Computed values

Compound  Space group  System  Method  Remark  ⁷³Ge Fermi contact hyperfine interaction [MHz]  Anisotropic ⁷³Ge hyperfine coupling constant b (A∥ = a + 2b) [MHz]
diamond-cubic Ge  Fd-3m  N on Ge's site next to a vacancy of Ge, at the measured lattice, charge 0, spin 1/2, about Cs symmetry, nucleus: Ge with 3 Ge at 2.47 to 2.55 Å, 3.53 Å from the atom with the most spin, mean of 2 alike  HSE06  probably depends on the cell's size; sensitive to the k-mesh; the isotropic part lacks core polarization  -33.7  -1.76
zinc-blende SiGe  F-43m  Ni on Si's site, an ordered alloy, charge +1, spin 1/2, about C3v symmetry, nucleus: Ge with 1 Ni at 2.34 Å and 3 Si at 2.39 to 2.43 Å, 2.34 Å from the atom with the most spin, mean of 3 alike  DD-PBE0 on HSE06 geometries  sensitive to the k-mesh; rough, as it's sensitive to the k-mesh; the isotropic part lacks core polarization  -5.39  -1.38
rutile GeO2  P42/mnm  Sb on Ge's site next to a vacancy of Ge, charge -2, spin 1/2, about C1 symmetry, nucleus: Ge with 6 O at 1.85 to 1.91 Å, 1.91 Å from the atom with the most spin  HSE06  the isotropic part lacks core polarization  11.8  -0.23